Simulation summary

Calculations on a substitutional C impurity at the O site next to a substitutional Hf impurity at the Al site (C_O–Hf_Al) in alpha-Al2O3 (R-3c) (charge 0, C1 symmetry, local vibrational mode: the only one) with PBEsol at r2SCAN's lattice (remark: its lab check passed, but had no case like this) yield a harmonic wavenumber of 934 cm-1.
With r2SCAN+rVV10 on rev-vdW-DF2 geometries, we obtain for an ordered monolayer of the amine C18H39N (R-NH2 → RNH2*, R = octadecyl) on bare WC(0001), ending in W (remark: this kind of calculation missed its lab check) a packing density with the lowest energy per molecule (out of 3.9, 4.55 and 5.47) of 3.90 molecules/nm².
Calculations on a Zn atom (bonded to 5 O; 3.11 Å from the defect) at interstitial H (charge -1; as H on metal; nearest metals Zn at 1.6 Å, Zn at 1.8 Å, Zn at 3.1 Å, Zn at 3.2 Å and Ga at 3.3 Å) in amorphous gallium zinc oxide with an atomic Ga:Zn ratio of 1:5 with DFT-r2SCAN (remark: such values missed their lab check; a learned potential made the glass; usually not the lowest form at this charge) yield a quadrupole coupling C_Q of ⁶⁷Zn of -21.2 MHz and a field-gradient asymmetry η of 0.81.
With LAK on r2SCAN geometries, we obtain for an In atom (bonded to 5 O at 2.08 to 2.38 Å) in amorphous In-Ga-Zn oxide (In:Ga:Zn = 5:1:6) (defect-free, quenched sample 6) (remark: such values missed their lab check, which had only other elements; a learned potential made the glass) a quadrupole coupling C_Q of ¹¹⁵In of 291 MHz.
Calculations on a shorted capacitor with a tetragonal BaTiO3 (001) ferroelectric layer (P4mm) on SrRuO3(001) and under SrMoO3(001), each electrode SrO-terminated at the film (17 cation planes thick, ending in TiO2, cubic perovskite SrRuO3 and cubic perovskite SrMoO3 strained to fit the film, abrupt single-domain model, polarized away from the top interface) with LDA on r2SCAN+rVV10 geometries (remark: not checked against measurements; sensitive to the k-mesh; sensitive to spin; a band edge is near the Fermi level in r2SCAN+rVV10, so carriers may spill into the film) yield an out-of-plane electric field in the film (negative if it opposes the polarization) of -0.8 MV/cm.
With DFT-r2SCAN, we obtain for a Zn atom (bonded to 4 O; 3.95 Å from the defect) at interstitial H (charge +1; as a hydroxyl; nearest metals Zn at 2.3 Å, In at 2.4 Å, Ga at 2.6 Å, In at 2.6 Å and Ga at 2.8 Å) in amorphous In-Ga-Zn-O (In:Ga:Zn = 1:2:1) (remark: not checked against measurements; a learned potential made the glass; without the cell's charged background, about 0.2 eV higher per unit of positive charge; with the core hole its sign may differ) an initial-state Zn 1s binding-energy shift (relative to its element's mean in the defect-free film) of 0.35 eV and an initial-state Zn 1s binding-energy shift (relative to the same atom without the defect) of 0.13 eV.
Calculations on bulk GaN (P63mc) in which titanium occupies 6.25% of the gallium positions (impurity density 2.7×10²¹ cm⁻³) (neutral dopant array, unrelaxed cell (undoped r2SCAN lattice), site symmetry m, SOC off) with DFT-r2SCAN (remark: not checked against measurements; another form is close in energy, and other methods may prefer it; dopant states pin the Fermi level, so the carrier count is an estimate) yield a shift of the valence band edge on doping (aligned at the host's cores) of -0.107 eV, a spectral weight kept by the valence band edge of 86 %, a share of the valence band edge on Ti of 0.7 %, a spin splitting of the valence band edge (minority minus majority) of 0.005 eV, a shift of the conduction band edge on doping (aligned at the host's cores) of 0.091 eV and a spectral weight kept by the conduction band edge of 96 %.
With ωB97X-D3(BJ) (ωB97X-V for some structures), we obtain for the homogeneous gas reaction in which MoBr4 oxidatively adds CH3CH2I to afford Mo(C2H5)Br4I (remark: spin-contaminated) an activation entropy at 298 K and 1 bar (from separated reactants, singlet path) of -184.3 J/(mol K) and a zero-point contribution to the activation enthalpy (from separated reactants, singlet path) of -2.4 kJ/mol.
Calculations on a substitutional K impurity at the Ga site (K_Ga) in β-Ga2O3 (C2/m) (charge +1, spin 3/2, on the Ga site with 4 O at a mean 1.84 Å, about C1 symmetry, nucleus: K with 6 O at 2.22 to 3.22 Å, part of the defect, 2.22 Å from the atom with the most spin) with r2SCAN on HSE06 geometries (remark: a lower, rearranged state exists; the sign means little, as η is near 1) yield a quadrupole coupling eQVzz/h of ³⁹K of -4.12 MHz.
With rev-vdW-DF2, we obtain for the band of the bend of OH bonded to Ru and Si (mixed with the bend of CH bonded to two C and Ru; one mode per cell) at the reacting site after the step Ru(chd)(CO)3 → Ru(chd)(CO)2* + CO (chd = 1,3-cyclohexadiene) on α-cristobalite SiO2(101) with 4.9 single silanols per nm² (1.6 nm² cell) (remark: such values missed their lab check in r2SCAN+rVV10; the product may have lower forms) a harmonic wavenumber of 1037 cm-1.
With DFT-r2SCAN, we obtain for Al at a substitutional site next to Ge at a substitutional site (Al_C–Ge_C) in C (Fd-3m) (minimum-energy configuration at every charge state) (remark: the pair may not be bound) a transition level above valence band (+1/0) of 2.03 eV, a pressure coefficient of the transition level's height above the valence band (+1/0) of 11 meV/GPa and a pressure coefficient of the transition level's depth below the conduction band (+1/0) of -6 meV/GPa.
Calculations on a substitutional Tc impurity at the Sn site (Tc_Sn) in tetragonal rutile SnO2 (charge 0, spin 3/2, about D2h symmetry, nucleus: O with 1 Tc at 2.03 Å and 2 Sn at 2.07 Å, 2.03 Å from the atom with the most spin, mean of 2 alike) with r2SCAN on HSE06 geometries yield a quadrupole coupling eQVzz/h of ¹⁷O of 6.14 MHz and a net spin on the atom (in its Voronoi cell) of 0.076 electrons.
With DFT-r2SCAN, we obtain for a Ga dangling bond (backed by three N) with Si in place of the Ga near the interface of SiO2 on GaN(1-100) (0.6 Å deep in GaN, measured from interface 1) (remark: one site in one model; the same calculation in HSE06 missed its lab check) a transition level above valence band of GaN (+2/+1) of 0.95 eV and a transition level above valence band of GaN (+1/0) of 2.26 eV.
With HISS, we obtain for bismuth substituting for aluminum in rhombohedral perovskite LaAlO3 (spin state with total moment 1 μB for defect charge +1 and 0 μB for defect charge 0) (remark: one charge is never the lowest (negative U); such values missed their lab check) a vertical emission energy if radiative (electron capture at charge +1) of 1.40 eV, a vertical photoionization energy (electron release from charge 0) of 4.11 eV, a vertical emission energy if radiative (hole capture at charge 0) of 2.05 eV and a vertical photoionization energy (hole release from charge +1) of 4.76 eV.
With r2SCAN+rVV10//rev-vdW-DF2, we obtain for O2 adsorbed on Ru(10-15) precovered with 2.2 tmm per nm² (1.35 nm² cell, tmm: trimethylenemethane) (remark: the same calculation in rev-vdW-DF2 missed its lab check on clean surfaces; the layer rearranges into a lower form than its reference; an adsorbed state may be short-lived; it may split as it lands; the search may have missed a lower arrangement of the layer) an adsorption energy (negative if bound) of -2.94 eV.
With PBEsol on HSE06 geometries, we obtain for Ga on Ge's site next to S on Ge's site in diamond-cubic Ge (Fd-3m) (at the measured lattice, charge 0, spin 1/2, about C3v symmetry, nucleus: Ge with 3 Ge at 2.45 to 2.46 Å and 1 S at 2.48 Å, with the most spin, mean of 3 alike) (remark: the cell is far too small for this state; sensitive to the k-mesh; the isotropic part lacks core polarization) an isotropic ⁷³Ge hyperfine coupling a of -36.2 MHz and an axial ⁷³Ge hyperfine coupling b (A∥ = a + 2b) of -3.22 MHz.
Calculations on a W atom (bonded to 5 Se at 2.49 to 2.53 Å and 2 W at 3.09 to 3.11 Å; 2.5 Å from the defect's centre; 3.1 Å into the monolayer WSe2 from the other interface) at a Se vacancy (charge 0; 1.6 Å into the monolayer WSe2 from the interface) in a stack of monolayer WSe2 capped with amorphous HfO2 with r2SCAN ΔSCF on HSE06+D3(BJ) geometries (remark: atoms' shifts narrowly missed their lab check; one small model of the interface) yield a core-level W 4f binding-energy shift (relative to the same atom without the defect) of -0.01 eV.
Calculations on a vacant O site with NH introduced, near the interface of amorphous HfO2 on amorphous In2O3 (z = 1.3 Å into amorphous In2O3, with z = 0 at interface 1) with DFT-HSE06 (remark: one site in one model; the passivant doesn't stay bonded at the defect; the defect moves or rebonds away from this site; its depth differs with its charge; this method missed its lab check) yield an isotropic N-14 hyperfine coupling of the atom with the most spin (charge state +5) of 40.5 MHz.
With HSE06 ΔSCF on r2SCAN+rVV10 geometries, we obtain for an F atom (bonded to B; F-B 1.38 Å; one of 2 alike) of intact adsorbed BF3 on clean (110)-oriented GaAs surface (coverage = 0.74/nm2) (remark: its lab check passed, but had no case like this) a core-level F 1s binding energy (from the vacuum level of the adsorbate-free surface, calibrated to one measured line) of 690.84 eV.
Calculations on the band of the antisymmetric deformation of CH3 bonded to N (the higher in wavenumber of 2 such; one mode per cell) at the reacting site after the step Si-H* + Hf(NEtMe)4 → Si-NEtMe* + HfH(NEtMe)3 on Si(100)-(2×1), with one H on each dimer atom (1.2 nm² cell) with r2SCAN+rVV10 (remark: not checked against measurements; the product may have lower forms) yield an infrared intensity (per cell, field normal to the surface) of 0.0 km/mol.
Calculations on a substitutional Sn impurity at the Hf site (Sn_Hf) in hafnon (HfSiO4) (charge -1, spin 1/2, about D2d symmetry, nucleus: O with 1 Si at 1.61 Å, 1 Hf at 2.08 Å and 1 Sn at 2.39 Å, 2.39 Å from the atom with the most spin, mean of 4 alike) with DFT-HSE06 (remark: this charge is never the stable one) yield a principal ¹⁷O hyperfine value (smallest in size) of -20.8 MHz, a principal ¹⁷O hyperfine value (middle in size) of -20.9 MHz, a principal ¹⁷O hyperfine value (largest in size) of -40.0 MHz and a core-polarization part of the isotropic ¹⁷O hyperfine coupling of 4.68 MHz.
Calculations on adsorbed PtI2 on Pt(111) with optB88-vdW//rev-vdW-DF2 (remark: the same calculation in rev-vdW-DF2 missed its lab check on binding energies) yield a harmonic free energy of adsorption at 10 Pa (200 °C) of -2.96 eV, a harmonic free energy of adsorption at 10 Pa (300 °C) of -2.69 eV and a harmonic free energy of adsorption at 10 Pa (400 °C) of -2.41 eV.
Calculations on an O atom (bonded to 2 Si at 1.59 to 1.66 Å with an angle of 149°; 2.7 Å from the defect's centre; 0.7 Å into the amorphous Si4O5N2 from the interface) at a regular Si-Si bond with added F (charge -1; 1.0 Å into the Si from the interface) in a stack of Si(001)–Si4O5N2 interface with DFT-HSE06 (remark: one small model of the interface; atoms move off their sites; a bond of the stack has broken) yield an intrinsic-atomic-orbital (IAO) charge of O (ground state) of -0.91 e.
Calculations on the gas-phase formation of Ta(PH2)Cl4 and HCl from TaCl5 and PH3 by protonolysis with ωB97X-D3(BJ) yield a Ta-Cl distance (reacting bond in the first reactant) of 2.27 Å, a Ta-Cl Mayer bond order (reacting bond in the first reactant) of 1.22, a Hirshfeld charge on the Ta in the first reactant of 0.61 e, a H-P distance (reacting bond in the second reactant) of 1.42 Å and a H-P Mayer bond order (reacting bond in the second reactant) of 0.98.
Calculations on gaseous C3F8 (name: octafluoropropane) with binary-encounter-Bethe (BEB) theory on G0W0 levels//ωB97X-D3(BJ) (remark: not checked against measurements) yield an electron-impact ionization rate coefficient (Maxwellian electrons, kT = 2 eV) of 1.8e-17 m³/s, an electron-impact ionization rate coefficient (Maxwellian electrons, kT = 3 eV) of 3.6e-16 m³/s, an electron-impact ionization rate coefficient (Maxwellian electrons, kT = 5 eV) of 5e-15 m³/s and an electron-impact ionization rate coefficient (Maxwellian electrons, kT = 10 eV) of 4.6e-14 m³/s.
Calculations on a substitutional Lu impurity at the Hf site next to a substitutional Lu impurity at the Hf site (Lu_Hf–Lu_Hf) in monoclinic HfO2 (P21/c) (charge -1, spin 1/2, about C1 symmetry, nucleus: Lu with 7 O at 2.16 to 2.29 Å, part of the defect, 2.23 Å from the atom with the most spin) with PBEsol on HSE06 geometries (remark: this charge is never the stable one; the isotropic part lacks core polarization) yield an isotropic ¹⁷⁵Lu hyperfine coupling a of -22.0 MHz and an axial ¹⁷⁵Lu hyperfine coupling b (A∥ = a + 2b) of 2.36 MHz.
With RPBE on rescaled r2SCAN geometries, we obtain for a free-standing (110) nanofilm (thickness 0.48 nm) of ZrSi2 (Cmcm) (atomic layers: 8, termination: Si on both faces, as-cut spacing to next Si layer: 0.37 Å, temperature: 300 K, transport direction: [1-10]) (remark: not checked against measurements; partly reconstructed from the ideal cut) a ballistic conductance per width of 1.73 G₀/nm, a ballistic conductance per cross-sectional area of 0.278 ×10¹⁵ S/m², a ratio to the bulk's ballistic conductance per area of 1.20 and a ratio to the bulk's conductivity (at the same constant relaxation time) of 1.19.
With r2SCAN with half a core hole, we obtain for an O atom (neighbours Ga at 1.86 Å (which has 4 O), In at 2.09 Å (5 O), In at 2.21 Å (6 O)) in amorphous InGaZnO4 of low density (4.75 g/cm³) (defect-free, quenched sample 8, 1 eV broadening, energy scale calibrated to ZnO's measured peak) (remark: not checked against measurements; a learned potential made the glass) a peak cross-section of the O K-edge absorption (1st of 3 peaks) of 0.85 Mb, a peak cross-section of the O K-edge absorption (2nd of 3 peaks) of 0.92 Mb and a peak cross-section of the O K-edge absorption (3rd of 3 peaks) of 1.20 Mb.
With PBE0-D3(BJ)/SMD//B3LYP-D4, we obtain for HF2⁻-mediated Si–Ge bond scission in the SiGe model cluster SiH2(OH)-Ge(SiH3)3 in water (associative pathway, 3 additional explicit waters, etchant concentration 1 mol/L) (remark: this method missed its lab check; no saddle was found, so a constrained structure stands in for it) a Gibbs energy of the first transition state relative to the separated reactants (Si-F forms, 25 °C) of 45.2 kJ/mol.
With LAK on r2SCAN geometries, we obtain for a Ga atom (bonded to 5 O; 3.22 Å from the defect) at an O vacancy (charge 0; the missing O was bonded to 1 Ga and 3 Zn; nearest metals Zn at 1.2 Å, Ga at 1.4 Å, Zn at 3.0 Å, Zn at 3.2 Å and Ga at 3.2 Å) in amorphous In-Ga-Zn-O (In:Ga:Zn = 1:3:2) (remark: such values missed their lab check; a learned potential made the glass; includes a lasting rearrangement of the glass) a quadrupole coupling C_Q of ⁷¹Ga of -16.1 MHz.
Calculations on CHCHCCHC(ads) on the mixed Mo–Si termination of tetragonal MoSi2(110) with rev-vdW-DF2 yield a net Bader charge on the adsorbate of -3.07 e, a work function change on adsorption (one adsorbate per 1.25 nm²) of -0.23 eV and a highest harmonic wavenumber of the adsorbate of 3020 cm-1.
Calculations on the added Ni atom (originally bonded to 3 Ni) carrying 4 PF3 on Ni(111) surface with an adatom (1.30 nm^2 surface supercell) with r2SCAN+rVV10 (remark: a state may be metastable) yield a Bader charge of the Ni atom of -0.04 e, a total Bader charge of the ligands of -0.08 e, an outward displacement of the Ni atom of 2.74 Å and a number of the Ni atom's remaining bonds to the surface of 0.